First-principles data

W2Mo2S7Se [P3m1] / r2SCAN (remark: doubtful: it includes the strain energy of another functional's geometry) / heat of formation -0.91 eV/atom
rhombohedral Zr₂CrFe₃ [R3̄m] / r2SCAN+rVV10 (remark: not the ground state; doubtful) / heat of formation -0.05 eV/atom
orthorhombic Y₂RhGe [Amm2] / r2SCAN / heat of formation -0.94 eV/atom
Sn3Ge2Si3 [P3m1] / LDA / heat of formation 0.17 eV/atom
monoclinic RbKAgAs [P2₁/m] / PBEsol / heat of formation -0.36 eV/atom
monoclinic AuCdI₃ [C2/m] / PBEsol+D3(BJ) / heat of formation -0.71 eV/atom
trigonal Hg₃Zn₅S₅Se₃ [P3m1] / optB86b-vdW (remark: doubtful: it includes the strain energy of another functional's geometry) / heat of formation -0.53 eV/atom
CdZn4Se2Te3 [R3m] / r2SCAN / heat of formation -0.65 eV/atom